{"compound": "methylated amorphous SiO2 with 2.8 × 10¹⁴ Si-CH3/cm² and 1.4 × 10¹⁴ OH/cm² (SiOCH model)", "system": "reaction O-H* + MoO2Cl2 → O-MoO2Cl* + HCl at a full inhibitor layer of bis(dimethylamino)dimethylsilane (bound by SiMe2(NMe2)2 + H* → SiC4H12N* + C2H7N; 0.7 per nm²), 1.45 nm² supercell, gas pressure 10 Pa", "method": "transition-state theory on rev-vdW-DF2//r2SCAN+rVV10", "remark": "not checked against measurements; one patch of a glass that a learned potential made; the slab may have a lower form; with estimated vibrations", "lg(r_net / s⁻¹) per site, competing pathways excluded, T = 250 °C": -6.6, "lg(r_net / s⁻¹) per site, competing pathways excluded, T = 400 °C": -5.2, "lg(r_net / s⁻¹) per site, competing pathways excluded, T = 550 °C": -4.2}
{"compound": "Cp adsorbed on Si-terminated NiSi2(111)", "method": "rev-vdW-DF2", "minimum adsorbate–surface C–Si distance [Å]": 1.98, "longest C–C bond in the adsorbed species [Å]": 1.48}
{"compound": "HfZrO4", "space_group": "No. 65", "system": "La dopant on a Hf site (La_Hf), each chemical potential set to the energy per atom of the pure element", "method": "HSE", "remark": "a lower state may be missing; a hybrid suits this metal reservoir poorly; not checked against measurements", "defect formation energy with E_F halfway between the VBM and CBM [eV]": 2.04, "thermodynamically stable charge state at E_F = E_VBM + E_g/2 [e]": -1, "E_f(q = +1, E_F = E_VBM) [eV]": 3.90, "E_f(q = 0, E_F = E_VBM) [eV]": 4.29, "E_f(q = -1, E_F = E_VBM) [eV]": 4.69}
{"compound": "gas-phase dissociation Nb(NEt2)2 → Nb(NEt2) + NEt2", "method": "r2SCAN-D4//ωB97X-D3(BJ)", "remark": "not checked against measurements", "energy required to break the bond at T = 0 K [eV]": 3.46}
{"compound": "MoSi2", "space_group": "I4/mmm", "system": "free-standing 1.65 nm diameter [100] nanowire, 51 atoms per repeat, as Mo17Si34, 300 K, current along the wire, by projection on atomic spheres", "method": "r²SCAN", "remark": "magnetic here, unlike the bulk, perhaps spuriously; functionals differ widely on its moments; its moments gain little, and may vanish with more k-points; another spin state competes; the k-mesh may miscount a channel", "relative contribution of under-coordinated atoms to the ballistic conductance [%]": 77.0}
{"compound": "single Ir atom on suspended single-layer 1T-HfS2 with one V_S in the top face", "method": "rev-vdW-DF2 on r2SCAN+rVV10 geometries", "remark": "the same calculation in r2SCAN+rVV10 missed its lab check", "binding strength at the deepest site, measured from the isolated atom (positive if bound) [eV]": 6.59, "saddle-point energy for passing through, measured from the free-atom limit [eV]": -4.92, "relative energy of the deepest site (zero: adatom on pristine sheet) [eV]": -1.36, "ΔE_TS for passing through the sheet (ref. adatom on pristine sheet) [eV]": 0.32}
{"compound": "Fe4 cluster adsorbed on the bare TiN(111) surface with Ti termination", "system": "not reacted with the substrate", "method": "r2SCAN+rVV10", "remark": "this method missed its lab check; the slab's magnetism may be an artefact; its magnetic state differs between methods", "energy of the heaped or upright form less the flat-lying form [eV]": 1.28}
{"compound": "single Na atom on freestanding 1H-phase WSe2 monolayer with two Se vacancies on opposite faces at nearest sites", "method": "rev-vdW-DF2 on r2SCAN+rVV10 geometries", "remark": "the same calculation in r2SCAN+rVV10 missed its lab check", "binding strength at the deepest site, measured from the isolated atom (positive if bound) [eV]": 1.67, "saddle-point energy for passing through, measured from the free-atom limit [eV]": 3.35, "relative energy of the deepest site (zero: adatom on pristine sheet) [eV]": -1.15, "ΔE_TS for passing through the sheet (ref. adatom on pristine sheet) [eV]": 3.87}
{"compound": "the gas-phase reaction Si2H6 → 2 SiH3", "method": "r2SCAN-D4//PBE0-D3(BJ)", "remark": "not checked against measurements", "298 K enthalpy of reaction [kJ/mol]": 297.3}
{"compound": "gaseous TeEt2", "system": "name: diethyltellurium", "method": "ωB97M-V without VV10//ωB97X-D3(BJ)", "permanent dipole moment [D]": 1.45}
{"compound": "near-interfacial V_O defect with one N atom added, a-SiO2 on a-InGaZnO4, model #2", "system": "at a depth of 0.4 Å in amorphous SiO2 from interface 1", "method": "HSE", "remark": "one site in one model; this method missed its lab check", "thermodynamic charge-state transition energy (+1/0) measured from the valence band top of amorphous InGaZnO4 [eV]": 1.20, "thermodynamic charge-state transition energy (0/-1) measured from the valence band top of amorphous InGaZnO4 [eV]": 1.37}
{"compound": "AlN", "space_group": "No. 186", "system": "hexagonal wurtzite, one-dimensional strain perpendicular to (0001), lateral cell dimensions kept constant", "method": "RPBE", "remark": "not checked against measurements", "ideal strength under uniaxial strain (first maximum of the true stress) [GPa]": 34.3, "critical engineering strain ε_c at peak tensile stress [%]": 15}
{"compound": "bixbyite In2O3", "space_group": "No. 206", "system": "vacancy on the In sublattice, In position of site symmetry S6, defect charge -3, electron-phonon scattering not included", "method": "r2SCAN + T-matrix and Boltzmann transport", "remark": "this method missed its lab check on dopants that give free carriers; the defect's scattering is probably a little low; a lower structure may have been missed; this charge state may not be the stable one", "κ_ph (T = 300 K, n_def = 1 × 10¹⁷ cm⁻³) [W/m·K]": 13.4, "phononic thermal conductivity at 300 K with 1 × 10¹⁸ defects per cubic centimeter [W/m·K]": 13.3, "phonon thermal conductivity at 300 K and a defect density of 1 × 10¹⁹ cm⁻³ [W/m·K]": 12.6, "300 K lattice thermal conductivity at a defect density of 1E20 cm-3 [W/m·K]": 9.21}
{"compound": "fourth transition state in the aqueous cleavage of the Si-N bond of SiF3-N(SiH3)2 (a cluster model of silicon nitride) by water (helped by ethylenediamine)", "system": "3 further explicit waters, etchant at 1 mol/L, associative path; at this point: H transfer", "method": "ωB97M-V/SMD//B3LYP-D4", "Si-N Wiberg bond order (bond to the leaving group)": 0.44, "IAO-derived charge of the silicon center [e]": 1.89, "leaving N atom charge (IAO) [e]": -1.22}
{"compound": "interstitial C near the interface of SiO2 on the polar faces of 4H-SiC", "system": "3.3 Å into the amorphous SiO2 from interface 1, the Si face, (0001), of 4H-SiC against SiO2, bonded to 1 O + 1 Si at charge +2, bonded to 1 O + 2 Si at charge -2", "method": "HSE", "remark": "one site in one model; includes a wider rearrangement of the stack; this method missed its lab check; includes rebonding", "fixed-geometry +1 → 0 level above the valence-band edge of 4H-SiC [eV]": 2.71, "lattice relaxation energy following the vertical +1 → 0 transition [eV]": 2.18, "mass-weighted displacement ΔQ between charge states +1 and 0 [amu^½ Å]": 8.4}
{"compound": "the reaction CH2NH* → CH2N* + H* on Si-terminated C49-TiSi2(021) (axes a < c < b)", "method": "harmonic transition-state theory on r2SCAN+rVV10//rev-vdW-DF2", "remark": "the same calculation in rev-vdW-DF2 missed its lab check on barriers; the surface itself rearranges", "log10 of the forward rate constant in s⁻¹ at 200 °C": 4.4, "log10 of the forward rate constant in s⁻¹ at 300 °C": 5.9, "log10 of the forward rate constant in s⁻¹ at 400 °C": 7.0}